Simulation summary

Rb2KScH6 (Fm-3m) | GGA-PBE | bulk modulus B0: 19 GPa